DFT results

Q: What does r2SCAN give for MoGaB in Cmcm?
A: The formation energy is -0.32 eV/atom.

Task: estimate the r2SCAN result for BaLaCuCmO5 in Cmmm.
Answer: formation energy -2.83 eV/atom

Q: What does r²SCAN+rVV10 give for Sr2CeInS5 in Cmc21?
A: The formation energy is -1.98 eV/atom.

Q: What does r2SCAN give for YNi5Sb3 in Cmcm?
A: The formation energy is -0.36 eV/atom.